{"formula": "interstitial H in loosely packed, low-density amorphous InGaZnO4 (4.75 g/cm³)", "case": "number of atoms: 168, sample index: 1, Fermi level: CBM, reference: ½H2", "xc": "HSE", "remark": "a learned potential made the glass; the activation energy is too high, to judge by measurements", "E_form,min + E_mig (long-range), charge +1 [eV]": 0.52}